Compound  Space group  System  Theory  Result  experimental value
Ti3VAl2N2  P-3m1  P-3m1 order with 0% unlike pairs  DFT-r2SCAN  density of states within about 0.4 eV of the Fermi level 0.462 states/eV per atom; energy relative to the P3m1 order -3.183 meV/atom  -
Cu5Al6  #71  in the unit cell of Pt5Al6  DFT-r2SCAN  density of states within about 0.4 eV of the Fermi level 0.284 states/eV per atom  -
CrVNbN3  #107  in the unit cell of CrTiNbN3  DFT (LDA)  net moment 0.24 μB per atom  -
CaCuO2  #123  shear strain of +3.6% between the [001] and [100] directions  PBEsol+DMFT  largest lasting moment of a d shell in the paramagnet 0.217 μB; largest instantaneous moment of a d shell 0.789 μB; mass enhancement of the quasiparticles 1.975  -
AgZn5  Cmmm  -  r²SCAN+rVV10  volume 14.4 Å³ per atom  -
Sc3AlO  Pm-3m  +1.5% biaxial strain in the (111) plane  DFT-r2SCAN  volume 17.2 Å³ per atom  -
Ag3GeS4  Pmn21  -1% uniaxial strain along [001]  DFT-PBEsol  reflectance at 589 nm 18.93 %; refractive index at 589 nm 2.498; extinction coefficient at 589 nm 0.298; refractive index at 193 nm 2.213; extinction coefficient at 193 nm 1.586  -
KInS2  #33  +1% isotropic strain within the (100) plane  DFT-r2SCAN  energy relative to the unstrained cell 1.092 meV/atom; mean in-plane stress, positive in tension 0.659 GPa  -
Co2Ag3Ni3  #38  -  DFT-PBEsol  density 10.01 g/cm³; mean distance to the nearest neighbour 2.486 Å; lattice constant a 2.612 Å; lattice constant b 11.78 Å; lattice constant c 6.660 Å; mean distance from the Ni site to its 11 nearest neighbours 2.566 Å  -
ZnMoO4  C2/c  -  rVV10  bulk modulus 60 GPa  -
Pt8Li  #139  -  HISS  density of states within about 0.2 eV of the Fermi level 0.545 states/eV per atom  -
CsCuF6  #148  under biaxial strain of +1.5% in the (10-10) plane, other dimensions fixed  DFT-HSE06  mean distance to the nearest neighbour 1.933 Å; shortest distance from F to its first shell of neighbours 1.752 Å; longest distance from F to its first shell of neighbours 1.753 Å  -
ZrTiTa2Si4Ge4  #25  -  DFT-r2SCAN  density 7.526 g/cm³; mean distance to the nearest neighbour 2.622 Å; lattice constant a 3.467 Å; lattice constant b 6.928 Å; lattice constant c 8.305 Å; mean distance from the Si site to its 8 nearest neighbours 2.568 Å  -
Nb2V3Fe  R-3m  -  SevenNet-0 (machine-learned potential)  shear modulus (Hill average) 42.34 GPa; Young's modulus (Hill average) 118.2 GPa; elastic constant C11 252.1 GPa; elastic constant C12 162.9 GPa; elastic constant C13 158.5 GPa; elastic constant C33 237.8 GPa  -
SnS  #11  -  r²SCAN+rVV10  lattice constant a 4.243 Å; lattice constant b 4.017 Å; lattice constant c 5.981 Å; density 5.170 g/cm³; mean distance to the nearest neighbour 2.623 Å; β of the conventional cell 108.2 °  SnS (orthorhombic, Pnma): density 5.08 g/cm³
ZrMoGe4  #22  -  DFT-r2SCAN  density of states within about 0.2 eV of the Fermi level 0.315 states/eV per atom  -
Bi2GaSbTe6  #8  -  r²SCAN+rVV10  hole mass (harmonic mean over directions) 0.204 m_e; energy relative to the Pm order with 30% unlike pairs -5.586 meV/atom  -
Na2H4AlO4Cl  P4/nmm  -  DD-r²SCANH  calculated smallest direct gap 9.076 eV  -
high-pressure clinoenstatite (MgSiO3)  -  -  DFT-HSE06  calculated band gap 6.66 eV  MgSiO3 (enstatite, Pbca): band gap 8.8 eV (300 K, normal-incidence specular reflectance)
Na2LiNiH6  Fm-3m  at 6 GPa  PBEsol+DMFT  largest lasting moment of a d shell in the paramagnet 0.125 μB; largest instantaneous moment of a d shell 0.999 μB; mass enhancement of the quasiparticles 1.147  -
Ag5PdAl  #1  at 12 GPa  DFT-r2SCAN  density of states within about 0.2 eV of the Fermi level 0.277 states/eV per atom  -
GaScBi2  #40  in the unit cell of GaAlBi2  DFT-HSE06  calculated band gap 0.80 eV  -
CoIn2Ni2  #107  -  PET-OMat-S (machine-learned potential)  volume 14.7 Å³ per atom  -
PtTaCl6  #12  -  r²SCAN+rVV10  energy of formation -1.12 eV per atom  -